Formula & Symmetry & Functional & Calculated energy gap [eV] \\
\hline
Mg4SnAs4 & P-43m & HSE & 0.00 \\
AgAl$_{3}$As$_{2}$Te$_{2}$ & P$\bar{4}$m2 & HSE & 1.53 \\
O$_{8}$RbU$_{2}$Y & R$\bar{3}$m & r²SCAN & 2.29 \\
AcS$_{2}$Tl & R$\bar{3}$m & HSE & 2.85 \\
Bi$_{5}$I$_{8}$La$_{3}$O$_{8}$ & P4mm & HSE & 2.42 \\
Bi$_{10}$Ge$_{4}$O$_{23}$ & P1 & HSEsol & 3.08 \\
Cu$_{2}$Te$_{4}$W & I$\bar{4}$2m & HSE & 1.02 \\
Ag8BeV7F48 & C2/m & HSE & 0.00 \\